| Formula | Symmetry | Case | Functional | Remark | Result |
|---|---|---|---|---|---|
| Ta4GaC3 | P63/mmc | N substituting for C (site 1 of 2), 5.56% N | DFT-PBEsol | - | density of states within about 0.4 eV of the Fermi level 0.305 states/eV per atom |
| tetragonal HfAu8 | I4/mmm, no. 139 | - | DFT-r2SCAN | - | density of states within about 0.4 eV of the Fermi level 0.446 states/eV per atom |
| tetragonal Ti3PtO | I4/mcm, no. 140 | neutral titanium vacancy (V_{Ti}) (14-fold site), periodic cell with 40 atoms | optB88-vdW | - | density of states within about 0.4 eV of the Fermi level 0.913 states/eV per atom |
| tetragonal YFe2Ga2C | P4/mmm, no. 123 | - | DFT-PBEsol | - | density of states within about 0.4 eV of the Fermi level 0.660 states/eV per atom |
| hexagonal Ta2Nb4CN5 | P-6m2, no. 187 | neutral carbon vacancy (V_{C}), periodic cell with 48 atoms | r2SCAN+rVV10+SOC | - | density of states within about 0.4 eV of the Fermi level 0.225 states/eV per atom |
| triclinic Ta7VC8 | P-1, no. 2 | - | r2SCAN+SOC | - | density of states within about 0.4 eV of the Fermi level 0.340 states/eV per atom |
| hexagonal CeCo3B2 | P6/mmm, no. 191 | neutral cobalt-on-boron antisite (Co_{B}), periodic cell with 36 atoms | DFT-PBEsol | - | density of states within about 0.4 eV of the Fermi level 0.786 states/eV per atom |
| Pd12TeSeS2 | Imm2 | - | DFT-r2SCAN | doubtful: it relaxed to a cell whose proportions differ from the given one's by over 8% | density of states within about 0.4 eV of the Fermi level 0.504 states/eV per atom; shear modulus (Hill average) 12.76 GPa; Young's modulus (Hill average) 36.85 GPa; highest zone-centre vibration of the computed cell 356.0 cm⁻¹; energy of mixing from Pd6SeS and Pd6TeS in the Amm2 structure 0.455 meV/atom; Poisson's ratio (Hill average) 0.444 |
| tetragonal VNbO4 | I-4m2, no. 119 | - | DFT-HSE06 | - | density of states within about 0.4 eV of the Fermi level 0.013 states/eV per atom; largest spin moment on one atom 1.664 μB |
| trigonal RuCo7Ni4 | P3m1, no. 156 | nickel-site palladium (Pd_{Ni}) (site 4 of 4), with 25% palladium | OFR2 | - | density of states within about 0.4 eV of the Fermi level 1.013 states/eV per atom; spin polarisation near the Fermi level -49.58 %; net spin moment of the cell 13.57 μB; largest spin moment on one atom 1.782 μB |
| Zr2MoB6 | P6/mmm | Ti substituting for Zr, 1 in 12 | HISS | - | density of states within about 0.4 eV of the Fermi level 0.233 states/eV per atom; spin polarisation near the Fermi level 4.23 %; largest spin moment on one atom 0.661 μB |
| orthorhombic V6Mo5Ir | Immm, no. 71 | neutral vanadium vacancy (Vac_{V}) (8-fold site), periodic cell with 24 atoms | DFT-r2SCAN | - | density of states within about 0.4 eV of the Fermi level 0.707 states/eV per atom |
| hexagonal WSnS2Se2 | P-6m2, no. 187 | tin-site indium (In_{Sn}), on 1 of 4 sublattice sites | r2SCAN+SOC | - | density of states within about 0.4 eV of the Fermi level 0.240 states/eV per atom |
| Cs2RbNbOF5 | I4mm | - | DFT-PBEsol | doubtful: a missing or small moment may come from starting with too little spin, or none | density of states within about 0.4 eV of the Fermi level 0.299 states/eV per atom |
| tetragonal BaPtGaSn2 | I4mm, no. 107 | - | DFT-HSE06 | - | density of states within about 0.4 eV of the Fermi level 0.296 states/eV per atom |
| cubic NbFe2 | Fd-3m, no. 227 | iron-site molybdenum (Mo_{Fe}), on 1 of 16 sublattice sites | HSEsol | - | density of states within about 0.4 eV of the Fermi level 0.609 states/eV per atom; spin polarisation near the Fermi level 40.86 %; net spin moment of the cell 37.05 μB; largest spin moment on one atom 2.880 μB |